Calculated properties

formula & space group & case & functional & remark & result \\
\hline
PtPdGeSi & P2$_1$/m & (010) face, d$_{slab}$ = 5.4 Å & DFT-LDA & - & density of states N(E) averaged over approximately E$_F$ ± 0.2 eV 0.468 states/eV per atom \\
1T-FeCl2 & P-3m1 & sheet, 3 layers & LDA (VWN) & - & density of states N(E) averaged over approximately E$_F$ ± 0.2 eV 0.829 states/eV per atom; spin polarisation of the electronic states near the Fermi level -100 %; maximum local spin moment 3.493 μB \\
TaTiRu2 & P4/mmm & - & DFT (PBEsol) & - & density of states N(E) averaged over approximately E$_F$ ± 0.2 eV 0.775 states/eV per atom; ⟨v$_F$⟩ 3.147 10⁵ m/s \\
delta-tungsten mononitride & - & (11$\bar{2}$0) face, d$_{slab}$ = 7.2 Å & DFT (PBE) & - & density of states N(E) averaged over approximately E$_F$ ± 0.2 eV 0.644 states/eV per atom \\
TiS2 & P-3m1 & sheet, 1 layer & rVV10 & doubtful & density of states N(E) averaged over approximately E$_F$ ± 0.2 eV 0.148 states/eV per atom \\
TiAg$_3$ & Pm$\bar{3}$m & (111) face, d$_{slab}$ = 9.4 Å & LDA (VWN) & - & density of states N(E) averaged over approximately E$_F$ ± 0.2 eV 1.295 states/eV per atom; spin polarisation of the electronic states near the Fermi level 51.73 %; maximum local spin moment 1.282 μB \\
ruthenium oxide & Pa$\bar{3}$ & (110) face, d$_{slab}$ = 3.4 Å & DFT (PBEsol) & - & density of states N(E) averaged over approximately E$_F$ ± 0.2 eV 0.829 states/eV per atom \\
L10 NiCu & P4/mmm & (101) surface, 12.0 Å film & DFT (PBEsol) & doubtful & density of states N(E) averaged over approximately E$_F$ ± 0.2 eV 1.231 states/eV per atom \\
SnTaVS$_6$ & P312 & - & PBE+D3(BJ) & - & density of states N(E) averaged over approximately E$_F$ ± 0.2 eV 0.524 states/eV per atom; spin polarisation of the electronic states near the Fermi level 59.24 %; maximum local spin moment 1.235 μB \\
tantalum(IV) selenide & P6$_3$/mmc & nanosheet, 4L & LDA (VWN) & - & density of states N(E) averaged over approximately E$_F$ ± 0.2 eV 0.821 states/eV per atom \\
C54 titanium disilicide & - & (001) face, d$_{slab}$ = 17.0 Å & r2SCAN meta-GGA & - & density of states N(E) averaged over approximately E$_F$ ± 0.2 eV 0.449 states/eV per atom \\
Hf$_2$ZrWC$_4$ & C2/m & (010) face, d$_{slab}$ = 8.0 Å & DFT (PBEsol) & - & density of states N(E) averaged over approximately E$_F$ ± 0.2 eV 0.312 states/eV per atom \\
TaRuNiAl & P4mm & - & DFT (PBEsol) & - & density of states N(E) averaged over approximately E$_F$ ± 0.2 eV 0.909 states/eV per atom; ⟨v$_F$⟩ 3.004 10⁵ m/s \\
Co$_4$Pd & Immm & - & PW91 & - & density of states N(E) averaged over approximately E$_F$ ± 0.2 eV 1.091 states/eV per atom; spin polarisation of the electronic states near the Fermi level -74.13 %; maximum local spin moment 1.796 μB \\
tantalum(IV) sulfide & R$\bar{3}$m & nanosheet, 4L & r²SCAN+rVV10 & - & density of states N(E) averaged over approximately E$_F$ ± 0.2 eV 0.510 states/eV per atom \\
PdNiBi2 & P-3m1 & (10-10) surface, 14.7 Å film & DFT (PBE) & - & density of states N(E) averaged over approximately E$_F$ ± 0.2 eV 0.744 states/eV per atom \\
AgCuSn & I4/mmm & (001) face, d$_{slab}$ = 12.6 Å & r2SCAN meta-GGA & - & density of states N(E) averaged over approximately E$_F$ ± 0.2 eV 0.308 states/eV per atom \\
AuGa & Pnma & - & DFT (PBE) & - & density of states N(E) averaged over approximately E$_F$ ± 0.2 eV 0.265 states/eV per atom \\
GaAl$_2$N$_2$As & I$\bar{4}$m2 & (100) face, d$_{slab}$ = 10.1 Å & DFT (PBEsol) & - & density of states N(E) averaged over approximately E$_F$ ± 0.2 eV 0.116 states/eV per atom \\
Lu$_2$Pt$_2$BiSb & R3m & - & DFT (PBE) & doubtful & density of states N(E) averaged over approximately E$_F$ ± 0.2 eV 0.024 states/eV per atom \\
LaIr2As2 & P4/nmm & (100) surface, 8.7 Å film & PW91 & - & density of states N(E) averaged over approximately E$_F$ ± 0.2 eV 0.525 states/eV per atom \\
AlTaCSi & R3m & (11-20) surface, 9.1 Å film & DFT (PBEsol) & - & density of states N(E) averaged over approximately E$_F$ ± 0.2 eV 0.331 states/eV per atom \\
CoPtNi & P4/nmm & - & DFT (PBE) & - & density of states N(E) averaged over approximately E$_F$ ± 0.2 eV 1.197 states/eV per atom; spin polarisation of the electronic states near the Fermi level -67.02 %; maximum local spin moment 1.773 μB \\
nickel monosilicide & Pmmn & (100) face, d$_{slab}$ = 17.7 Å & optB88-vdW & - & density of states N(E) averaged over approximately E$_F$ ± 0.2 eV 0.306 states/eV per atom \\